Calculated properties

When trigonal Al2B4N3As3 (space group P3m1, no. 156) (with the lattice vectors of Al2B4N3P3) is calculated with rev-vdW-DF2 (remark: doubtful), the density of states within about 0.4 eV of the Fermi level is 0.300 states/eV per atom.
We ran LDA on orthorhombic Mn2FePtNi12 (space group Pmmm, no. 47) and found that its density of states within about 0.4 eV of the Fermi level is 1.197 states/eV per atom, its spin polarisation near the Fermi level is -19.85 % and its largest spin moment on one atom is 2.980 μB.